Q: What does DFT (PBEsol) give for the band of the skeletal bend at CH bonded to two C and Ru (mixed with the bend of CH bonded to two C and Ru; skeletal bend at Ru bonded to five C and two O; the higher in wavenumber of 2 such; one mode per cell) at the reacting site after the step O-H* + RuCp2 → O-Ru(C5H5)* + CpH on OH-terminated α-cristobalite SiO2(101) with 4.9 single Si-OH groups per nm² (cell covering 1.6 square nanometres) (remark: such values missed their lab check in r2SCAN+rVV10; the product may have lower forms)?
A: The harmonic wavenumber is 795 cm-1.

Q: What does r2SCAN+rVV10 give for the band of the bend of NH bonded to three Al (the lower in wavenumber of 2 such; 2 modes per cell) at the reacting site before the step N-H* + SiMe3(NMe2) → N-SiMe3* + HNMe2 on NH2/H-terminated AlN(10-10) (one NH2 on each surface Al, one H on each surface N) (cell covering 0.9 square nanometres)?
A: The harmonic wavenumber (intensity-weighted mean) is 946 cm-1 and the harmonic wavenumber with D in place of H is 739 cm-1.